[HSE06 on r2SCAN geometries] silicon carbide (SiC) [F-43m], Sc_Si substitutional defect at a 90° Shockley partial with C core, Burgers vector 1/6⟨112⟩, line along ⟨110⟩, glide plane (111), core structure: glide set, with the double-period reconstruction, one defect per 12.3 Å of line (remark: the same calculation in r2SCAN missed its lab check in Si): E_b to the dislocation (E_b > 0 attractive), E_F − E_VBM = 0.55 eV = 2.12 eV, E_b to the dislocation (E_b > 0 attractive), E_F − E_VBM = 2.23 eV = 1.46 eV
[DFT-r2SCAN] GaAs [F-43m], As on Ga's site at the As core of the perfect 60° dislocation, Burgers vector 1/2⟨110⟩, line along ⟨110⟩, glide plane (111), core structure: glide set, with a 5/7 ring and a single period, one defect per 16.0 Å of line (remark: this method missed its lab check in Si): segregation energy from the bulk (charge state +1) to the dislocation core (charge state 0), Fermi level at mid-gap, sign chosen so that positive means attraction = 0.90 eV, binding energy to the dislocation in charge state +2 (positive = attractive) = 0.90 eV, binding energy to the dislocation in charge state +1 (positive = attractive) = 0.74 eV, binding energy to the dislocation in charge state 0 (positive = attractive) = 1.03 eV